Simulation summary

r2SCAN run on amorphous InGaZnO4, O atom (bonded to 1 Ga and 3 Zn; 3.35 Å from the defect) at interstitial H (charge -1; as a hydroxyl; nearest metals Ga at 2.4 Å, Ga at 2.5 Å, Ga at 2.7 Å, In at 2.8 Å and Ga at 2.9 Å) (remark: such values missed their lab check; a learned potential made the glass; it may ionize in a larger cell; metals trap two of the electrons, and in HSE06 such forms are almost never as stable as charge +1) finished: ¹⁷O quadrupole coupling C_Q (eQV_zz/h) = -3.27 MHz, quadrupolar asymmetry = 0.40